Calculated properties

Q: What does r²SCAN+rVV10 give for polar orthorhombic (Pca21) HfO2 with Y on 12.5% of the cation sites and compensating vacancies on 3.12% of the O sites ((001) film at +2% biaxial strain, one quasi-random Hf28Y4O62 cell, single domain, axis 1 the long one and 3 along the polarization as counted from fluorite) (remark: not checked against measurements)?
A: The effective d33 of a film clamped by its substrate, along the film normal is -5.68 pm/V.